DFT results

DFT (PBEsol) predicts that AlCs6Sb3 in No. 11 has a calculated widest gap near the Fermi level of 0.693 eV and a calculated gap between filled and empty levels of 0.693 eV.

CAM-B3LYP predicts that Br6InKSr2 in No. 146 has a calculated widest gap near the Fermi level of 7.174 eV and a calculated gap between filled and empty levels of 7.174 eV.

HSE06 hybrid DFT predicts that a neutral As vacancy (site 2 of 4) in In5Ga2P3As4 in Cm (42-atom cell) has a calculated widest gap near the Fermi level of 0.218 eV and a calculated gap between filled and empty levels of 0.000 eV.

Hartree-Fock gives Tl at the Hg position in HgMg2Se3 in No. 9 (1-in-6 replacement) (remark: doubtful) a calculated widest gap near the Fermi level of 5.422 eV.

GW (G0W0 from r²SCAN) gives Ge at the Si position in CaO7Si2Zr in No. 5 (1-in-6 replacement) a calculated widest gap near the Fermi level of 7.285 eV and a calculated gap between filled and empty levels of 7.285 eV.

HSE06 hybrid DFT gives Ge at the vanadium position in scheelite-type yttrium orthovanadate (x_Ge = 25%) a calculated widest gap near the Fermi level of 3.879 eV, a calculated gap between filled and empty levels of 0.000 eV, a net spin moment of the cell of 1 μB and a largest spin moment on one atom of 0.184 μB. As measured, undoped YVO4 (I41/amd) has a band gap of 3.8 eV.

DFT (PBEsol) predicts that the neutral Rb self-interstitial in AuC2Rb in No. 123 (simulation box of 32 atoms) has a calculated widest gap near the Fermi level of 1.824 eV and a calculated gap between filled and empty levels of 0.000 eV.

mBEEF gives Zn substituting for Au in BaScAuS3 in Cmcm (1 in 6) a calculated widest gap near the Fermi level of 1.886 eV and a calculated gap between filled and empty levels of 0.000 eV.

DD-RSH-CAM gives a neutral O vacancy defect (2-fold site) in β-nickel oxalate (simulation box of 28 atoms) (remark: not the ground state) a calculated widest gap near the Fermi level of 4.539 eV, a calculated gap between filled and empty levels of 4.539 eV, a net spin moment of the cell of 8 μB and a largest spin moment on one atom of 1.858 μB.

RS-DDH predicts that Ag at the Ge position (site 3 of 3) in CaGe2O5 in No. 2 (1-in-8 replacement) has a calculated widest gap near the Fermi level of 3.038 eV, a calculated gap between filled and empty levels of 3.038 eV, a net spin moment of the cell of 1 μB and a largest spin moment on one atom of 0.682 μB.

DFT-LDA gives Cl at the Te position in zinc-blende ZnTe (x_Cl = 12.5%) a calculated widest gap near the Fermi level of 0.428 eV and a calculated gap between filled and empty levels of 0.000 eV. In the lab, undoped ZnTe (F-43m) shows a band gap of 2.26 eV (298 K).

HSE06 hybrid DFT gives Cu at the Mg position (4-fold site) in Ge3Mg2O8 in No. 186 (1-in-4 replacement) (remark: doubtful) a calculated widest gap near the Fermi level of 2.791 eV.

AM05 gives Ge at the P position (next to 4 In) in AlAs3In4P2 in No. 44 (1-in-6 replacement) a calculated widest gap near the Fermi level of 0.277 eV and a calculated gap between filled and empty levels of 0.000 eV.

PBE0 predicts that Sb2Se2Te in No. 160 has a calculated widest gap near the Fermi level of 1.105 eV and a calculated gap between filled and empty levels of 1.105 eV.

r²SCAN+D3(BJ)-ATM gives AgLa3Se7Si in No. 173 a calculated widest gap near the Fermi level of 1.952 eV and a calculated gap between filled and empty levels of 1.952 eV.

HISS+SOC predicts that Ag2Bi2Cs3Rb in No. 6 has a calculated widest gap near the Fermi level of 1.151 eV, a calculated gap between filled and empty levels of 1.151 eV, a shear modulus (Hill average) of 5.37 GPa, a Young's modulus (Hill average) of 14.19 GPa and a Poisson's ratio (Hill average) of 0.320.

AM05 predicts that Pb at the Bi position in BiCa2O6Sb in No. 146 (1-in-4 replacement) has a calculated widest gap near the Fermi level of 1.808 eV and a calculated gap between filled and empty levels of 0.068 eV.

DD-r²SCANH gives a neutral Se vacancy defect (next to 3 Cd and 1 Pb) in Cd3PbSe3Te in No. 25 (simulation box of 32 atoms) a calculated widest gap near the Fermi level of 1.847 eV and a calculated gap between filled and empty levels of 1.847 eV.

HISS gives Ra substituting for Fr in FrScSe2 in P63/mmc (1 in 8) a calculated widest gap near the Fermi level of 2.441 eV and a calculated gap between filled and empty levels of 0.000 eV.

DD-r²SCANH gives Mn at the Re position in BaF6Re in No. 166 (1-in-8 replacement) (remark: doubtful) a calculated widest gap near the Fermi level of 4.623 eV.

WC gives Ga4AlN5 in Imm2 a calculated widest gap near the Fermi level of 2.194 eV and a calculated gap between filled and empty levels of 2.194 eV. Experiment gives Al0.2Ga0.8N (alloy, P63mc) an optical gap of 3.88 eV (film, 298 K, n-type, on sapphire, transmission cut-off near 320 nm, optical transmission).

HSE06 hybrid DFT predicts that Cu at the Co position in Ba2CoO7Si2 in No. 113 (1-in-4 replacement) (remark: doubtful: the cell isn't fully relaxed) has a calculated widest gap near the Fermi level of 2.766 eV, a calculated gap between filled and empty levels of 2.766 eV, a net spin moment of the cell of 10 μB and a largest spin moment on one atom of 2.638 μB.

mBJ predicts that C at the P position (site 1 of 4) in Al5As2GaP4 in No. 8 (x_C = 25%) has a calculated widest gap near the Fermi level of 1.389 eV and a calculated gap between filled and empty levels of 0.000 eV.

DD-r²SCANH gives As at the N position (7-fold site) in Ca2Li4MgN6Si2 in No. 12 (x_As = 16.7%) a calculated widest gap near the Fermi level of 4.125 eV and a calculated gap between filled and empty levels of 4.125 eV.